Computed values

HSE06 hybrid DFT predicts that CdNbVO₆ [Amm2] (remark: doubtful: the cell and its end members may not have kept one structure) has an energy of mixing ΔE_mix (reference states: CdV₂O₆ and CdNb₂O₆, both in space group Amm2) of 0.083 meV atom⁻¹.